Q: What does PBEsol give for monoclinic Ga2Al3P5 (gallium aluminum phosphide) (Cm)?
A: The cell volume per atom is 20.3 Å³ per atom.